crystal  space group  system  method  remark  result  measured
TiNb₃  No. 225  -  r2SCAN+SOC  -  near-Fermi-level density of states (DOS, window half-width ≈ 0.2 eV) 1.711 states/eV per atom; mean carrier speed at the Fermi energy 4.174 10⁵ m/s  -
Ba2SrCaS4  Cmmm  -  DFT-r2SCAN  -  calculated bandgap 2.6 eV  -
TiNbSi₄  No. 12  neutral missing Ti atom (v_Ti), 36-atom cell, from the pure elements  WC  doubtful: it includes the strain energy of another functional's geometry  energy of formation 2.2 eV  -
LaYGeSe  No. 160  neutral antisite Ge on the Se sublattice (Ge_Se), 28-atom cell, from the pure elements  optB88-vdW  -  energy of formation 2.9 eV  -
Mn4Fe3RuNi4Ga4  P-43m  -  DFT-PBEsol  -  bulk modulus K 210 GPa  -
Mg6Si2SO  C2/m  -  DFT-PBEsol  -  formation enthalpy -0.7 eV/atom  -
chalcopyrite ZnSnAs₂  -  Sc incorporated on the Sn sublattice (Sc_Sn), 1 in 10  DFT-HSE06  -  calculated widest gap in the density of states around EF 0.898 eV; calculated gap between the highest occupied and lowest unoccupied levels 0.000 eV  undoped ZnSnAs2 (I-42d): band gap 0.7 eV
Ru2GeSi  P21  (001) surface, 14.3 Å film  DFT-PBEsol  -  γ_surf 2.5 J/m^2  -